{"compound": "Fe7Pd", "space_group": "Im-3m, No. 229", "method": "SevenNet-0 (machine-learned potential)", "lowest optical phonon frequency at Γ (imaginary shown as negative) [cm⁻¹]": -55.89}
{"compound": "HfNiAl5", "space_group": "P4/mmm, No. 123", "method": "DFT (PBEsol)", "lowest optical phonon frequency at Γ (imaginary shown as negative) [cm⁻¹]": 142.4, "ρ_ab (phonon-limited, 300 K) [uOhm cm]": 15.11, "phonon resistivity ρ_ph parallel to c at T = 300 K [uOhm cm]": 30.88, "e-ph coupling constant": 0.378, "electronic MFP λ_e (T = 300 K) [nm]": 8.202}
{"compound": "Ga5P2AsSb2", "space_group": "I-4m2, No. 119", "system": "lattice fixed to that of In5P2AsSb2", "method": "DFT (PBEsol)", "lowest optical phonon frequency at Γ (imaginary shown as negative) [cm⁻¹]": 48.38}
{"compound": "Ta3AlC2", "space_group": "P6_3/mmc, No. 194", "system": "at 16 gigapascals", "method": "PET-MAD-S 1.6 (machine-learned potential)", "lowest optical phonon frequency at Γ (imaginary shown as negative) [cm⁻¹]": 56.08}
{"compound": "AuLiCu2", "space_group": "P4/mmm", "method": "PET-OMAD-S (machine-learned potential)", "lowest optical phonon frequency at Γ (imaginary shown as negative) [cm⁻¹]": 127.4}
{"compound": "Cd2Sn4Se5Te", "space_group": "P3m1, No. 156", "method": "MACE-MPA-0 (machine-learned potential)", "lowest optical phonon frequency at Γ (imaginary shown as negative) [cm⁻¹]": 23.96}
{"compound": "Sr3AlO", "space_group": "Pm-3m, No. 221", "method": "HSE06 hybrid DFT", "lowest optical phonon frequency at Γ (imaginary shown as negative) [cm⁻¹]": 84.50}
{"compound": "zircon-type scandium orthovanadate", "space_group": "I4_1/amd, No. 141", "system": "at 8 gigapascals", "method": "MACE-MPA-0 (machine-learned potential)", "lowest optical phonon frequency at Γ (imaginary shown as negative) [cm⁻¹]": 84.24}
{"compound": "Ag2GaAlSe4", "space_group": "I-4, No. 82", "method": "DFT (PBEsol)", "lowest optical phonon frequency at Γ (imaginary shown as negative) [cm⁻¹]": 24.96}
{"compound": "Ti2ZrC", "space_group": "C2/m, No. 12", "method": "rev-vdW-DF2", "lowest optical phonon frequency at Γ (imaginary shown as negative) [cm⁻¹]": 22.92}
{"compound": "MgZnSSe", "space_group": "P63mc", "system": "at 1 GPa", "method": "DFT (PBEsol)", "lowest optical phonon frequency at Γ (imaginary shown as negative) [cm⁻¹]": 37.97, "lattice thermal conductivity at 300 K, averaged over x, y and z [W/(m·K)]": 11.84, "300 K lattice thermal conductivity (LTC) transverse to the c axis [W/(m·K)]": 13.69, "lattice thermal conductivity in the c direction at 300 K [W/(m·K)]": 8.151, "average κ_L at 300 K (isotopically pure) [W/(m·K)]": 12.32}
{"compound": "Sb3Se2", "space_group": "R-3m", "system": "-2.4% biaxial strain in the (0001) plane", "method": "r2SCAN meta-GGA", "lowest optical phonon frequency at Γ (imaginary shown as negative) [cm⁻¹]": 26.49}
{"compound": "MgPtAgIn", "space_group": "F-43m, No. 216", "method": "r2SCAN meta-GGA", "lowest optical phonon frequency at Γ (imaginary shown as negative) [cm⁻¹]": 82.25, "e-ph coupling constant": 0.395, "electronic MFP λ_e (T = 300 K) [nm]": 14.74}
{"compound": "Bi2OS2", "space_group": "P4/nmm", "system": "+1.5% biaxial strain in the (110) plane", "method": "r²SCAN+D3(BJ)", "lowest optical phonon frequency at Γ (imaginary shown as negative) [cm⁻¹]": -65.55}
{"compound": "HfAs2O6F2", "space_group": "P-3m1, No. 164", "method": "rVV10", "lowest optical phonon frequency at Γ (imaginary shown as negative) [cm⁻¹]": -45.79}
{"compound": "zinc-blende indium monoantimonide", "system": "+1.2% [110] uniaxial strain", "method": "DFT-LDA", "lowest optical phonon frequency at Γ (imaginary shown as negative) [cm⁻¹]": 176.8}